Task: estimate the r2SCAN meta-GGA result for SF8 [No. 15].
Answer: density 2.41 g/cm³, energy above competing phases 4 meV/atom and cohesive energy 2.61 eV/atom

Q: What does r2SCAN meta-GGA give for AlGaZnO4 [No. 91]?
A: The net magnetic moment is 0.00 μB per atom.

Task: estimate the HSEsol result for Rb4HfO6 [No. 18].
Answer: formation energy -1.74 eV per atom

Q: What does r2SCAN+rVV10 give for MgAg2SiTe4 [No. 121]?
A: The net magnetic moment is 0.00 μB per atom.

Task: estimate the r2SCAN meta-GGA result for ReBaO3 [No. 194].
Answer: volume 13.6 Å³ per atom

Q: What does r2SCAN+rVV10 give for Nd7B8C8Te2SeS2 [P1]?
A: The formation energy is -0.95 eV per atom.

Q: What does DFT (PBEsol) give for InLaSb [No. 129]?
A: The density is 6.65 g/cm³, the energy above competing phases is 46 meV/atom and the states at Fermi level is 0.29 per eV per atom.

Q: What does r2SCAN+rVV10 give for Ga5Li2Se8 [No. 81]?
A: The density is 4.51 g/cm³, the energy above competing phases is 97 meV/atom, the cohesive energy is 3.45 eV/atom and the states at Fermi level is 0.16 per eV per atom.

Task: estimate the r2SCAN+rVV10 result for Sc2TeSe2 [No. 70].
Answer: density 4.81 g/cm³, energy above competing phases 16 meV/atom and cohesive energy 5.05 eV/atom

Q: What does r2SCAN+rVV10 give for KLa3In2Te3 [P3m1]?
A: The calculated band gap is 0.00 eV.

Task: estimate the r2SCAN meta-GGA result for the (001) surface of Pd2SbAs2P [P21].
Answer: adsorption energy of whole H2S in r2SCAN -0.20 eV

Q: What does RPBE give for a Ni2La2Se(010) slab [No. 65]?
A: The adsorption energy of N by RPBE is -0.74 eV.

Q: What does r2SCAN meta-GGA give for the (131) surface of ScZr5N6 [C2/m]?
A: The surface energy is 1.59 J/m².

Q: What does r2SCAN+D4 give for TiAuTe4 [No. 11]?
A: The density is 7.67 g/cm³ and the states at Fermi level is 0.637 per eV per atom.

Task: estimate the r2SCAN+rVV10 result for SnCuLa3Se7 [No. 173].
Answer: net magnetic moment 0.00 μB per atom

Q: What does r2SCAN meta-GGA give for Mg6Ti9N16 [R-3m]?
A: The density is 4.27 g/cm³, the energy above competing phases is 38 meV/atom and the cohesive energy is 5.72 eV/atom.